crystal; symmetry; case; method; result; measured
CdIn4As4Se; R3m; on the lattice of CdIn4As4S; HSEsol; theoretical smallest direct gap 0.209 eV; -
InNaClBr; P4mm, no. 99; -; MACE-MPA-0 (machine-learned potential); volume 31.3 Å³/atom; -
α-Ta2C; P-3m1; +2% biaxial strain in the (0001) plane; PBEsol; lowest optical phonon at the zone centre (negative if imaginary) 123.1 cm⁻¹; -
V2Nb; P-3m1; -; PBE; "density 6.938 g/cm³; mean distance to the nearest neighbour 2.654 Å; lattice constant a 2.843 Å; lattice constant c 13.32 Å; mean distance from the V site to its 12 nearest neighbours 2.747 Å"; -
Hf3ZrS6Se2; Pm; +4.5% biaxial strain in the (001) plane, other dimensions held; PBE+D3(BJ); theoretical band gap 0.82 eV; -
W2Se3Te; Pmn21; -; LDA; theoretical smallest direct gap 0.926 eV; -
beta-Ag2Te; -; -; PBEsol; "shear modulus (Hill average) 18.23 GPa; Young's modulus (Hill average) 50.37 GPa; Poisson's ratio (Hill average) 0.381; longitudinal speed of sound in a polycrystal 3.304 km/s; transverse speed of sound in a polycrystal 1.447 km/s; elastic Debye temperature 174.1 K"; Debye temperature = 150 K (α, monoclinic, 80 K)
SrCN2; R-3m, no. 166; -; PET-OMat-S (machine-learned potential); lowest optical phonon at the zone centre (negative if imaginary) -672.9 cm⁻¹; -
AgLiCO3; P2_1/c, no. 14; P21 configuration, 83% heteroatomic pairs; PBEsol; mean electron mass 1.07 m_e; -
ordered Sn0.5Ge0.5O2; P2_1/c, no. 14; -; PBE; mean electron mass 0.18 m_e; -
ordered Hg0.5Zn0.5S; P3m1, no. 156; ε_biax = +1% in the (10-10) plane; PBE+D3(BJ); "energy relative to the unstrained cell 1.258 meV/atom; mean in-plane stress, positive in tension 0.834 GPa"; -
BiSbSe2Te; -; freestanding sheet; PW91; electron affinity 4.76 eV; -
gamma-Nb4N3; -; +3% (001) biaxial strain, out-of-plane dimension fixed; PW91; density of states within about 0.2 eV of the Fermi level 0.437 states/eV per atom; -
PdCrOSe; Pm, no. 6; +1.5% axial strain in the [100] direction; LDA; "lattice constant a 5.202 Å; lattice constant b 3.029 Å; lattice constant c 7.118 Å; density 7.731 g/cm³; mean distance to the nearest neighbour 2.058 Å; shortest distance from O to its first shell of neighbours 1.934 Å"; -
ordered In0.5Al0.5N; R3m, no. 160; -; PBE; elastic Debye temperature 525.1 K; -
Al2GaScN4; Pm, no. 6; -; PET-MAD-S 1.6 (machine-learned potential); bulk modulus 182 GPa; -